According to Stillinger-Weber (force field), rhombohedral CdHgTe₂ (cadmium mercury telluride) in R3m has a volume of 33.8 Å³/atom. At the HSE06 level, Fe substituting for Zn in wurtzite ZnS in P63mc (12.5% Fe) (remark: doubtful) shows a calculated widest gap near the Fermi level of 2.953 eV. Measurements on undoped ZnS (2H, P63mc) find a band gap of 3.91 eV (2 K, gap at Gamma). According to GGA-PBE, tetragonal ScAlN₂ (scandium aluminum nitride) in P4/mmm has a volume of 10.2 Å³/atom. According to GGA-PBE, a (100)-oriented surface of tetragonal PVO₄ in I4̄ (film 5.2 angstroms in thickness) has an electron affinity of 4.90 eV. According to r²SCAN, orthorhombic HfSnO₄ (hafnium tin oxide) in Cmmm has a lattice constant a of 6.769 Å, a lattice constant b of 6.819 Å, a lattice constant c of 3.198 Å, a density of 8.128 g/cm³, a mean distance to the nearest neighbour of 2.071 Å and a shortest distance between two atoms of 2.066 Å. According to PBE+D3(BJ), an atomically thin sheet of 1T-tin diselenide (2 layers thick) has a cleavage energy of 0.37 J/m2. At the GGA-PBEsol level, the (11-20) surface of InGaPSb in P3m1 (4.2 Å film) shows a mean distance to the nearest neighbour of 2.423 Å, a distance between the film's outermost nuclei of 2.854 Å and a shortest distance between two atoms of 2.303 Å. According to GGA-PBE, a magnesium atom occupying a silicon lattice site (site 2 of 5) in trigonal SnSi₅ (tin silicide) in P3m1 (substitution level 1/20) has a lattice constant a of 4.007 Å, a lattice constant c of 10.03 Å, a mean distance from the doped site to its 4 nearest neighbours of 2.636 Å and a change in volume per atom of 2.119 %. According to GGA-PBE, a (100)-oriented surface of orthorhombic VCoSi (vanadium cobalt silicide) in Pnma (film 11.8 angstroms in thickness) has a calculated band gap of 0.00 eV. According to GGA-PBE, monoclinic Cd₁₂Se₉Te₂S in Cm has a density of 5.326 g/cm³, a mean distance to the nearest neighbour of 2.676 Å, a lattice constant a of 16.33 Å, a lattice constant b of 13.26 Å, a lattice constant c of 7.647 Å and a β of the conventional cell of 117.9 °. According to PBE+D3(BJ), an antimony atom occupying a selenium lattice site (site 1 of 6) in trigonal HfZrSnSe₆ (hafnium zirconium tin selenide) in P3m1 (substitution level 1/24) has a lattice constant a of 3.751 Å, a lattice constant c of 18.40 Å, a mean distance from the doped site to its 3 nearest neighbours of 2.945 Å and a change in volume per atom of 0.581 %. According to GGA-PBE, a neutral silicon vacancy defect (site 10 of 13) in monoclinic Ge₃Si₁₃ in Pm (supercell of 32 atoms, under silicon-rich conditions) has a formation energy of 3.15 eV.